Computed values

compound, system, method, distance between the closest pair of tin and iodine atoms [Å], I-Sn-I bond angle [deg]
gaseous SnI2⁺, "doublet, rearranged, cation of: tin diiodide", ωB97X-D3(BJ), 2.723, 71